DFT results

When D019 YAl3 in P63/mmc is calculated with r2SCAN, the DOS within ~0.2 eV of E_F is 0.279 states/eV per atom.